First-principles data

At the PBEsol level, substitutional rhenium on the magnesium site (site 1 of 2) in trigonal magnesium orthosilicate in P-3m1, trigonal (1 in every 8 substituted) shows a substitution energy E_sub of 8.28 eV.
At the r2SCAN level, a neutral Au vacancy (12-fold site) in Au6Cu in P4/mmm (28-atom cell, Cu-rich) shows a formation energy of 0.52 eV.
At the PBEsol level, a neutral Mo vacancy (next to 6 Se) in a sheet of NbMo2Se4Te2 (27-atom cell, from the pure elements) shows a formation energy of 4.78 eV.
According to r2SCAN, a neutral carbon interstitial in trigonal Mg3Y3IrCuZn in P3, trigonal (27 atoms/cell) has a DOS near E_F (about ±0.4 eV) of 0.662 states/eV per atom.
According to r2SCAN+D3(BJ), substitutional arsenic on the sulfur site (site 4 of 4) in rhombohedral TaWS4 in R3m, rhombohedral (1 in every 16 substituted) has a DOS near E_F (about ±0.4 eV) of 0.327 states/eV per atom.
At the HSE06 level, monoclinic double perovskite Sr2InNbO6 shows a calculated smallest valence-to-conduction band gap at the same k-point of 5.502 eV.
At the SOGGA11 level, substitutional cadmium on the indium site (site 2 of 2) in tetragonal Ti12AgIn3 in P4/mmm, tetragonal (1 in every 6 substituted) (remark: doubtful: it includes the strain energy of another functional's geometry) shows a substitution energy E_sub of 0.69 eV.
At the PBEsol level, cubic Ti4Co3IrAs4 in P-43m, cubic (remark: doubtful) shows a static relative permittivity of 28.7.
According to r2SCAN, Pb2CdSSe2 in I4mm has a calculated smallest valence-to-conduction band gap at the same k-point of 1.160 eV.
According to optB88-vdW, tetragonal Ti5Ru4Rh in P4/mmm, tetragonal has a calculated E_gap of 0.00 eV.
According to vdW-DF-cx, the (001) surface of Ba2GaSe in Cmcm (4.5 Å film) has a calculated smallest valence-to-conduction band gap at the same k-point of 0.380 eV.
At the HSE06 level, neutral antisite nitrogen on the phosphorus sublattice in trigonal Ga3BN3P in P3m1, trigonal (32 atoms/cell) shows a calculated width of the largest electronic gap close to E_F of 1.532 eV and a calculated gap between the highest occupied and lowest unoccupied levels of 1.532 eV.
According to r2SCAN+rVV10, rhombohedral Sr3CoPtO6 in R-3c, rhombohedral has a maximum site-projected spin moment of 2.604 μB.
At the r2SCAN level, orthorhombic Ba2PN3 in Cmcm, orthorhombic shows an a-axis length of 12.14 Å, a lattice parameter b of 6.185 Å, a lattice parameter c of 5.498 Å, a ρ_calc of 5.594 g cm⁻³, a mean nearest-neighbour distance of 2.008 Å and a closest atom–atom distance of 1.619 Å.
According to r2SCAN+rVV10, the orthorhombic HfCrSi (010) surface in Pnma, orthorhombic (5.1 Å thick film) (remark: doubtful: the run may have ended in a false, metastable or unconverged electronic or spin state) has a WF of 4.12 eV.
According to SevenNet-0 (machine-learned potential), Sc2Al3SiGe in Cm has a shear modulus (VRH average) of 25.41 GPa, an E_Hill of 69.45 GPa, a maximum phonon frequency at Γ (simulation cell) of 316.3 cm^-1, a mixing energy relative to Sc2Al3Ge2 and Sc2Al3Si2 in the C2/m structure of 4.376 meV atom⁻¹, an isotropic Poisson ratio (VRH) of 0.366 and a speed of sound (longitudinal, polycrystalline) of 5.762 km s⁻¹.
At the r2SCAN level, substitutional sulfur on the chlorine site (site 3 of 3) in a sheet of VNICl3 (8.33% S doping) (remark: doubtful) shows an electron affinity of 6.11 eV.
At the HSEsol level, the (100) surface of Sc5SiSe4 in I4/m (12.8 Å film) shows a DOS near E_F (about ±0.2 eV) of 0.448 states/eV per atom.
At the HSE06 level, the (110) surface of LaUAs2 in P4/mmm (8.8 Å film) shows a DOS near E_F (about ±0.2 eV) of 0.154 states/eV per atom, a spin polarization ratio near the Fermi energy of 70.24 % and a maximum site-projected spin moment of 2.527 μB.
At the BEEF-vdW level, a neutral yttrium vacancy in tetragonal Y2Pt3ZnGa4 in P-4m2, tetragonal (30-atom host supercell, chemical potentials taken from the elemental phases) (remark: doubtful: it includes the strain energy of another functional's geometry) shows a formation energy of 3.52 eV.
According to HSE06, the monoclinic Na2CrF4 (010) surface in P2_1/c, monoclinic (4.7 Å thick film) has a specific surface energy of 0.29 J m-2.
At the PBEsol level, the orthorhombic Pt2Cu5Ge (100) surface in Pbam, orthorhombic (10.5 Å thick film) shows a DOS near E_F (about ±0.2 eV) of 0.328 states/eV per atom.
According to r2SCAN, substitutional platinum on the aluminum site (site 4 of 7) in monoclinic MoAl4 in Cm, monoclinic (1 in every 24 substituted) has an a-axis length of 5.224 Å, a lattice parameter b of 17.71 Å, a lattice parameter c of 5.165 Å, an average nearest-neighbor distance at the 10-coordinate dopant site of 2.715 Å and a ΔV_atom/V_atom of -0.617 %.
At the HSE06 level, substitutional lutetium on the scandium site in scandium aluminate perovskite (1 in every 8 substituted) (remark: doubtful: it includes the strain energy of another functional's geometry) shows a substitution energy E_sub of 0.13 eV.
At the r2SCAN+SOC level, substitutional tantalum on the zirconium site in cubic MgZrAuAg in F-43m, cubic (1 in every 8 substituted) shows a substitution energy E_sub of 1.75 eV.
According to r2SCAN, a neutral bismuth vacancy in tetragonal BaMg2Bi2 in I4/mmm, tetragonal (45 atoms/cell) has a mean radial displacement of the defect's first coordination shell (positive outward) of -0.063 Å and a largest host-atom relaxation distance of 0.248 Å.
According to PET-OMat-S (machine-learned potential), monoclinic Ca4Rh2Zn3 in C2/m, monoclinic has a minimum optical phonon frequency ω_min at the Γ point (imaginary modes negative) of 72.61 cm^-1.
At the optB88-vdW level, rhombohedral La2AsTe in R-3m, rhombohedral shows a DOS near E_F (about ±0.2 eV) of 0.412 states/eV per atom and an avg. Fermi velocity v_F of 5.929 10⁵ m/s.
At the HSE06 level, a neutral Se vacancy in Li2MnSnSe4 in I-4 (32-atom cell) shows a calculated width of the largest electronic gap close to E_F of 2.197 eV, a calculated gap between the highest occupied and lowest unoccupied levels of 2.197 eV, a total magnetization of the cell of 0.000 μB and a maximum site-projected spin moment of 4.495 μB. As measured, undoped Li2MnSnSe4 (orthorhombic) has a band gap of 2.03 eV.
According to HSE06, Ag substituting for Ni (9-fold site) in Mg3TiNi4 in P4/mmm (1 in 16) has a DOS near E_F (about ±0.4 eV) of 0.431 states/eV per atom.
According to LDA, substitutional rhenium on the manganese site in monoclinic V3CrMn in C2/c, monoclinic (1 in every 6 substituted) has a DOS near E_F (about ±0.4 eV) of 0.786 states/eV per atom.
According to PET-OMAD-S (machine-learned potential), a neutral copper vacancy in monoclinic AuAgCuIn3 in C2/m, monoclinic (36-atom host supercell, chemical potentials taken from the elemental phases) has a formation energy of 0.15 eV.